DFT results

At the r2SCAN level, half-Heusler TiRhSb shows a magnetization M of 0.0 μ_B/atom.
At the PBE level, rhombohedral Mg3TeO6 (R3, rhombohedral) shows a magnetization M of 0.0 μ_B/atom.
At the r²SCAN+U level, monoclinic Tl2MnO3 (C2/c, monoclinic) shows a magnetization M of 0.0 μ_B/atom.
At the r²SCANh level, cubic CsAlTiO4 (F-43m, cubic) shows a magnetization M of 0.0 μ_B/atom.
According to PBE, Tl3VO4 (P63) has a magnetization M of 0.0 μ_B/atom.
At the HSE06 level, monoclinic In2Te3 (Cc, monoclinic) shows a magnetization M of 0.0 μ_B/atom.
At the r2SCAN level, tetragonal Ti2Ni2GeSi (P-4m2, tetragonal) shows a magnetization M of 0.0 μ_B/atom.
At the r2SCAN level, tetragonal Fe5Co2Ga (P4/mmm, tetragonal) shows a magnetization M of 2.2 μ_B/atom.